Computed values

- YSeO3F (P2_1/m, monoclinic), uniaxial strain ∥ [100]: +1.5%, transverse dimensions constant: r2SCAN meta-GGA wavenumber of the lowest-lying optical phonon at the Brillouin zone centre (negative if imaginary) 49.03 1/cm, mean high-frequency relative permittivity 2.795, long-wavelength index of refraction (isotropic average) 1.672
- Mg2CoZn2Hg (C2/m), on the lattice of Mg2CoZn2Cu: PET-OMat-S (machine-learned potential) (remark: without LO-TO splitting) highest Γ-point phonon frequency 353 1/cm
- LiSnF3 (R3m, rhombohedral): DFT-LDA ΔH_f -2.70 eV atom⁻¹
- Pb2Zn2Se3Te (Pm): mBJ electron band mass 0.31 m₀
- Ti2RuCu (Fm-3m, cubic): DFT (PBEsol) ΔH_f -0.37 eV atom⁻¹
- Cu2ZnSnS4 (I-4), +3% uniaxial strain along [001]: DFT (PBEsol) (remark: doubtful: the gap is so narrow that the bands may be crossed or inverted) calculated bandgap energy 0.09 eV
- Ti2CuAl (P4/mmm): PET-OMat-S (machine-learned potential) (remark: doubtful: the cell is unstable against strain in DFT) G_H 36.28 GPa, modulus of elasticity (Hill average) 98.52 GPa, elastic stiffness c11 159.6 GPa, elastic stiffness c12 80.85 GPa, elastic stiffness c13 99.92 GPa, elastic stiffness c33 159.7 GPa
- RbH2SI (Pmma, orthorhombic): DFT (PBEsol) electron band mass 0.39 m₀